Calculated properties

B-Nb2O5 in C2/c, Se on O's site, on the 8f site with 2 Nb neighbours at a mean 1.94 Å / hybrid DFT (HSE06) / distance from the Se atom to its nearest neighbour, O (charge +6): 1.64 Å / displacement of the Se atom from the lattice site (charge +6): 1.47 Å / distance from the Se atom to its nearest neighbour, O (charge +4): 1.72 Å / displacement of the Se atom from the lattice site (charge +4): 1.35 Å / distance from the Se atom to its nearest neighbour, O (charge +2): 1.82 Å / displacement of the Se atom from the lattice site (charge +2): 0.77 Å